DFT results

- Sn contact to Ga2AsP (001): r2SCAN with HSE06 band edges (remark: this method failed a lab check: a barrier's change between two contacts on one III–V crystal; this method failed a lab check: a barrier's change between two nitrides or other such compounds on Si or Ge) electron barrier 0.967 eV, hole barrier 0.840 eV
- double perovskite Ca3WO6 (010) deposited on cubic Si (110), lattice match 2: r2SCAN+rVV10 work of separation 2.08 J/m², shortest distance across 1.66 Å, interface dipole -1.22 eV
- Zn0.1875Cd0.8125Se/Cd0.9375Mg0.0625S0.875Se0.125 on InP(001): HSE06 + SOC electron barrier from the first layer into the second 0.0790 eV, hole barrier from the first layer into the second 0.544 eV, computed first layer's gap 1.46 eV, computed second layer's gap 2.08 eV
- tetragonal CuGaS2 (110) grown on rock-salt MgO (100): r2SCAN+rVV10 with HSE06 band edges valence offset (film less substrate) 1.49 eV, conduction offset (film less substrate) -3.02 eV
- Pmc21 ScAlN2(110) [wurtzite (10-10)] on Fd-3m Si(110), fit 2: r2SCAN+rVV10 work of separation 2.12 J/m², shortest distance across 1.80 Å, interface dipole -2.43 eV
- orthorhombic Cu3Ge (001) deposited on trigonal HfSe2 (0001), lattice match 2: r2SCAN+rVV10 (remark: this method failed a lab check: work of separation) work of separation 0.486 J/m²
- tetragonal TaO2 (100) deposited on monoclinic HfTe3 (001): r2SCAN+rVV10 work of separation 0.266 J/m², shortest distance across 3.18 Å, contact potential -0.264 eV
- I-42m Cu2HgSiTe4(001) on P4mm BaTiO3(100): r2SCAN+rVV10 with HSE06 band edges valence offset (film less substrate) 2.85 eV, conduction offset (film less substrate) 0.257 eV